First-principles data

PBE gives rhombohedral scandium aluminum nitride (Sc4AlN5) in R-3m a calculated E_g^dir of 1.318 eV. LDA gives monoclinic intermetallic FeCoNi2 in C2/m a ΔH_f of 0.0 eV per atom. GFN1-xTB (tight binding) predicts that orthorhombic cobalt nickel silicide (CoNiSi2) in Pmn2_1 (+1% biaxial strain parallel to (001)) has a volume of 13 A^3/atom. PBEsol gives FeCoNi in P3m1 a ΔH_f of 0.0 eV per atom. LDA gives trigonal indium aluminum nitride (InAlN2) in P3m1 (uniaxial strain ε = -3% along [0001]) a m_e* of 0.16 m0. PBE+U gives cubic cobalt indium oxide (CoIn2O4) in Fd-3m a magnetic moment of 0.0 μB/atom. PBEsol predicts that monoclinic C7Sn in Cm has a crystal density of 4.083 g/cm³, an average nearest-neighbor distance of 1.531 Å, an a-axis length of 9.244 Å, a unit cell dimension b of 2.529 Å, a lattice parameter c of 7.589 Å and a lattice parameter β (conventional cell) of 111.6 degrees. PBE predicts that tetragonal Cu2FN in P-4m2 (uniaxial strain ε = +3.6% along [110]) has a volume of 12 A^3/atom.